2H-NbS2 in P6_3/mmc, hexagonal, niobium-site ruthenium (Ru_{Nb}), 1 in every 8 substituted | HSE06+D3(BJ) | density of states within about 0.4 eV of the Fermi level: 0.294 states/eV per atom
HfZr7S4 in Cmc21, far pair | r2SCAN | density of states within about 0.4 eV of the Fermi level: 0.466 states/eV per atom | interaction energy of the pair (negative for attraction): -0.002 eV
cubic BaP3Zn3 in Pm-3n, cubic, neutral phosphorus antisite on the zinc site (P_{Zn}), 28 atoms per supercell | BEEF-vdW | density of states within about 0.4 eV of the Fermi level: 0.130 states/eV per atom
Zr4InGeN2 in P-6m2 | PBEsol | density of states within about 0.4 eV of the Fermi level: 0.432 states/eV per atom